Calculated properties

Formula & Case & Method & Remark & Thermochemical threshold energy at 0 K [eV] \\
\hline
the gas-phase ion-pair formation e⁻ + SiCl2(NH2)2 → SiCl(NH2)2⁺ + Cl⁻ + e⁻ & - & ωB97M-V//ωB97X-D3(BJ) & not checked against measurements & 7.50 \\
gas-phase dissociative ionization e⁻ + W(OMe)2 → W(OMe)⁺ + OCH3 + 2 e⁻ & - & B2GP-PLYP-D3(BJ)//ωB97X-D3(BJ) & not checked against measurements; a ground state's spin is unsure & 12.37 \\
gas-phase dissociative electron attachment e⁻ + Hf(CH2tBu)Cl3 → Hf(CH2tBu)Cl2⁻ + Cl & - & r2SCAN-D4//ωB97X-D3(BJ) & not checked against measurements & 4.52 \\
dissociative electron ionisation of isolated SbH$_{2}$(SH) (products: SbH$_{2}$, SH⁺, 2 e⁻) & - & r2SCAN-D4//ωB97X-D3(BJ) & not checked against measurements & 12.82 \\
dissociative electron attachment to gas-phase PtO(OH)$_{2}$ yielding Pt(OH)$_{2}$⁻ + O & - & r2SCAN-D4//ωB97X-D3(BJ) & not checked against measurements & 1.16 \\
gas-phase ion-pair formation e⁻ + OtBu → Me2CO⁺ + CH3⁻ + e⁻ & parent molecule: tert-butoxyl radical & PBE0-D3(BJ)//ωB97X-D3(BJ) & not checked against measurements & 9.68 \\
gas-phase CO⁺ formation via e⁻ + Mo(CO)(PF3) → Mo(PF3) + CO⁺ + 2e⁻ & - & PBE0-D3(BJ)//ωB97X-D3(BJ) & not checked against measurements; a ground state's spin is unsure & 15.93 \\
the gas-phase dissociative ionization e⁻ + GeH2Me2 → GeH2Me + CH3⁺ + 2 e⁻ & - & CCSD(T)//ωB97X-D3(BJ) & not checked against measurements & 13.19 \\
the gas-phase ion-pair formation e⁻ + TaFCl2 → TaFCl⁺ + Cl⁻ + e⁻ & - & PBE0-D3(BJ)//ωB97X-D3(BJ) & not checked against measurements; a ground state's spin is unsure & 9.19 \\
gas-phase dissociative electron attachment e⁻ + HfCp2 → HfCp⁻ + Cp & - & ωB97M-V//ωB97X-D3(BJ) & not checked against measurements; a ground state's spin is unsure & 4.28 \\
gas-phase dissociative ionization e⁻ + BCl2(OiPr) → BCl(OiPr)⁺ + Cl + 2 e⁻ & - & PBE0-D3(BJ)//ωB97X-D3(BJ) & not checked against measurements & 11.42 \\
the gas-phase dissociative ionization e⁻ + ZrF4(AsH3) → ZrF3(AsH3) + F⁺ + 2 e⁻ & - & PBE0-D3(BJ)//ωB97X-D3(BJ) & not checked against measurements & 23.98 \\
gas-phase dissociative ionization e⁻ + SnF4(OMe2) → SnF3(OMe2) + F⁺ + 2 e⁻ & - & ωB97M-V//ωB97X-D3(BJ) & not checked against measurements & 22.16 \\
O⁺ fragment ion production via e⁻ + HNCO → HNC + O⁺ + 2e⁻ in the gas phase & parent molecule: isocyanic acid & ωB97M-V//ωB97X-D3(BJ) & unsure, as CCSD(T) disagrees & 19.53 \\
gas-phase dissociative electron attachment e⁻ + SH(NEtMe) → SH⁻ + NEtMe & - & PBE0-D3(BJ)//ωB97X-D3(BJ) & not checked against measurements & 0.22 \\
the gas-phase dissociative ionization e⁻ + SnF2(NH2)2 → SnF(NH2)2 + F⁺ + 2 e⁻ & - & ωB97M-V//ωB97X-D3(BJ) & not checked against measurements & 22.31 \\
gas-phase dissociative ionization e⁻ + Zr(iPr)Cl3 → Zr(iPr)Cl2⁺ + Cl + 2 e⁻ & - & B2GP-PLYP-D3(BJ)//ωB97X-D3(BJ) & not checked against measurements & 11.64 \\
appearance of Li⁺ from gas-phase LiCl under electron impact (co-products: Cl + 2 e⁻) & - & PBE0-D3(BJ)//ωB97X-D3(BJ) & not checked against measurements & 10.19 \\
the gas-phase ion-pair formation e⁻ + MoO2Cl(NEt2) → MoO2Cl⁻ + NEt2⁺ (rearranged) + e⁻ & - & PBE0-D3(BJ)//ωB97X-D3(BJ) & not checked against measurements; a ground state's spin is unsure & 6.31 \\
gas-phase dissociative electron attachment e⁻ + GaCl2(dmae) → GaCl2 + dmae⁻ & dmae: 2-dimethylaminoethoxo & B2GP-PLYP-D3(BJ)//ωB97X-D3(BJ) & not checked against measurements & 3.20 \\
gas-phase electron-impact dissociative ionization Cr(PF$_{3}$) + e⁻ → PF$_{3}$⁺ + Cr + 2e⁻ & - & ωB97M-V//ωB97X-D3(BJ) & not checked against measurements & 11.38 \\
H⁺ fragment ion production via e⁻ + Si(O)H → SiO + H⁺ + 2e⁻ in the gas phase & - & PBE0-D3(BJ)//ωB97X-D3(BJ) & not checked against measurements & 14.68 \\
gas-phase dissociative ionization e⁻ + ZnMeF → ZnMe⁺ + F + 2 e⁻ & - & ωB97M-V//ωB97X-D3(BJ) & not checked against measurements & 12.78 \\
dissociative electron ionisation of an isolated Si(SiH$_{3}$)F$_{3}$ molecule into Si(SiH$_{3}$)F$_{2}$⁺, atomic fluorine and 2 outgoing electrons & - & B2GP-PLYP-D3(BJ)//ωB97X-D3(BJ) & not checked against measurements & 14.20 \\
gas-phase ion-pair formation e⁻ + AlHPh → AlPh⁺ + H⁻ + e⁻ & - & B2GP-PLYP-D3(BJ)//ωB97X-D3(BJ) & not checked against measurements & 8.91 \\
H⁻ + Ga(NH$_{3}$)⁺ ion-pair channel of gas-phase GaH(NH$_{3}$) under electron impact & - & PBE0-D3(BJ)//ωB97X-D3(BJ) & not checked against measurements & 7.15 \\
dissociative electron capture by gaseous AuCl(NH$_{3}$) to form the AuCl⁻ anion and neutral NH$_{3}$ & - & B2GP-PLYP-D3(BJ)//ωB97X-D3(BJ) & not checked against measurements & -0.10 \\
the gas-phase ion-pair formation e⁻ + Br2 → Br⁺ + Br⁻ + e⁻ & parent molecule: bromine & r2SCAN-D4//ωB97X-D3(BJ) & not checked against measurements & 10.47 \\
Cl⁺ fragment ion production via e⁻ + GeCl$_{2}$(NH$_{2}$) → GeCl(NH$_{2}$) + Cl⁺ + 2e⁻ in the gas phase & - & B2GP-PLYP-D3(BJ)//ωB97X-D3(BJ) & not checked against measurements & 14.79 \\
the gas-phase ion-pair formation e⁻ + HfCl(NH3) → Hf(NH3)⁺ + Cl⁻ + e⁻ & - & PBE0-D3(BJ)//ωB97X-D3(BJ) & not checked against measurements & 7.31 \\
the gas-phase dissociative electron attachment e⁻ + SnHI → SnH⁻ + I & - & B2GP-PLYP-D3(BJ)//ωB97X-D3(BJ) & not checked against measurements & 1.67 \\
dissociative electron attachment to gas-phase CF$_{3}$CHF yielding CF$_{3}$CF⁻ + H & parent molecule: 1,2,2,2-tetrafluoroethyl radical & ωB97M-V//ωB97X-D3(BJ) & not checked against measurements & 2.25 \\